Calculated properties

* dipolar dissociation (DD) channel e⁻ + NbFCl4 → Cl⁻ + [NbFCl3]⁺ + e⁻ (gas phase): PBE0-D3(BJ)//ωB97X-D3(BJ) (remark: not checked against measurements) thermochemical threshold energy at 0 K 7.41 eV
* gas-phase ion-pair formation e⁻ + GeCpCl3 → GeCl3⁻ + Cp⁺ + e⁻: r2SCAN-D4//ωB97X-D3(BJ) (remark: not checked against measurements) thermochemical threshold energy at 0 K 6.79 eV
* gas-phase dissociative ionization e⁻ + Si(iBu)F3 → SiF3 + iBu⁺ (rearranged) + 2 e⁻: r2SCAN-D4//ωB97X-D3(BJ) (remark: not checked against measurements) thermochemical threshold energy at 0 K 10.36 eV
* the gas-phase dissociative ionization e⁻ + SiCl2(NH3) → SiCl2⁺ + NH3 + 2 e⁻: PBE0-D3(BJ)//ωB97X-D3(BJ) (remark: not checked against measurements) thermochemical threshold energy at 0 K 10.40 eV
* gas-phase dissociative electron attachment e⁻ + Ta(NEt)Cl3 → Ta(NEt)Cl2⁻ + Cl: ωB97M-V//ωB97X-D3(BJ) (remark: not checked against measurements) thermochemical threshold energy at 0 K 3.40 eV
* dissociation of an isolated SiClBrI molecule into SiClI and Br⁻ upon capture of a free electron: PBE0-D3(BJ)//ωB97X-D3(BJ) (remark: not checked against measurements) thermochemical threshold energy at 0 K -0.86 eV
* the gas-phase ion-pair formation e⁻ + Ir(Me-amd)(cod) → Ir(Me-amd)⁻ (rearranged) + cod⁺ + e⁻, Me-amd: N,N'-dimethylacetamidinato, cod: 1,5-cyclooctadiene: PBE0-D3(BJ)//ωB97X-D3(BJ) (remark: not checked against measurements; includes a large, rough spin-orbit shift) thermochemical threshold energy at 0 K 12.66 eV
* the gas-phase dissociative ionization e⁻ + GeH(OH)3 → Ge(OH)3 + H⁺ + 2 e⁻: B2GP-PLYP-D3(BJ)//ωB97X-D3(BJ) (remark: not checked against measurements) thermochemical threshold energy at 0 K 17.04 eV
* gas-phase dissociative electron attachment e⁻ + Si(GeH3)(OMe)3 → Si(GeH3)(OMe)2 + OCH3⁻: PBE0-D3(BJ)//ωB97X-D3(BJ) (remark: not checked against measurements) thermochemical threshold energy at 0 K 3.37 eV
* electron-induced loss of a singly charged hydrogen cation from gas-phase BH3(AsH3) leaving neutral BH2(AsH3) and 2 free electrons: CCSD(T)//ωB97X-D3(BJ) (remark: not checked against measurements) thermochemical threshold energy at 0 K 17.64 eV
* gas-phase dissociative electron attachment e⁻ + V(NMe2)2 → V(NMe2) + NMe2⁻: ωB97M-V//ωB97X-D3(BJ) (remark: not checked against measurements) thermochemical threshold energy at 0 K 2.70 eV
* electron-induced loss of a singly charged chlorine cation from gas-phase CHFClI leaving neutral CHFI and 2 free electrons: CCSD(T)//ωB97X-D3(BJ) thermochemical threshold energy at 0 K 16.29 eV
* MoO(OH)2⁻ + O dissociation channel of electron attachment to an isolated MoO2(OH)2 molecule: PBE0-D3(BJ)//ωB97X-D3(BJ) (remark: not checked against measurements) thermochemical threshold energy at 0 K 5.22 eV
* dissociative electron ionisation of an isolated AlH(SiH3) molecule into Al(SiH3)⁺, atomic hydrogen and 2 outgoing electrons: CCSD(T)//ωB97X-D3(BJ) (remark: not checked against measurements) thermochemical threshold energy at 0 K 9.59 eV
* dissociation of an isolated ZnHI molecule into ZnI and H⁻ upon capture of a free electron: PBE0-D3(BJ)//ωB97X-D3(BJ) (remark: not checked against measurements) thermochemical threshold energy at 0 K 2.51 eV
* the gas-phase dissociative electron attachment e⁻ + Ir(allyl)(CO)2 → Ir(allyl)(CO)⁻ + CO: B2GP-PLYP-D3(BJ)//ωB97X-D3(BJ) (remark: not checked against measurements) thermochemical threshold energy at 0 K 1.36 eV
* OH⁻ formation from H2SO4 by gas-phase DEA with loss of neutral SO2(OH), parent molecule: sulfuric acid: ωB97M-V//ωB97X-D3(BJ) (remark: not checked against measurements) thermochemical threshold energy at 0 K 2.17 eV
* gas-phase dissociative electron attachment e⁻ + MeSO3H → SO2(OH)⁻ + CH3, parent molecule: methanesulfonic acid: B2GP-PLYP-D3(BJ)//ωB97X-D3(BJ) (remark: not checked against measurements) thermochemical threshold energy at 0 K -0.02 eV
* dipolar dissociation (DD) channel e⁻ + CF3CF2CHF2 → F⁻ + [CHF2CFCF3]⁺ + e⁻ (gas phase), parent molecule: 1,1,1,2,2,3,3-heptafluoropropane: B2GP-PLYP-D3(BJ)//ωB97X-D3(BJ) (remark: not checked against measurements) thermochemical threshold energy at 0 K 11.29 eV
* dissociation of an isolated HNSi molecule into SiN and H⁻ upon capture of a free electron, parent molecule: iminosilylene: r2SCAN-D4//ωB97X-D3(BJ) (remark: not checked against measurements) thermochemical threshold energy at 0 K 4.53 eV
* the gas-phase ion-pair formation e⁻ + BMeEt → BEt⁺ (rearranged) + CH3⁻ + e⁻: CCSD(T)//ωB97X-D3(BJ) (remark: not checked against measurements) thermochemical threshold energy at 0 K 11.68 eV
* gas-phase ion-pair formation e⁻ + Ir(C5Me5)(CO) → Ir(C5Me5)⁻ + CO⁺ + e⁻: r2SCAN-D4//ωB97X-D3(BJ) (remark: not checked against measurements; a ground state's spin is unsure) thermochemical threshold energy at 0 K 16.17 eV
* gas-phase dissociative electron attachment e⁻ + n-C3F7OCF=CF2 → CF3CFCF2OCFCF2 + F⁻, parent molecule: perfluoro(propyl vinyl ether): ωB97M-V//ωB97X-D3(BJ) (remark: not checked against measurements) thermochemical threshold energy at 0 K 1.66 eV
* the gas-phase dissociative ionization e⁻ + ZnClI → ZnI + Cl⁺ + 2 e⁻: CCSD(T)//ωB97X-D3(BJ) (remark: not checked against measurements) thermochemical threshold energy at 0 K 17.29 eV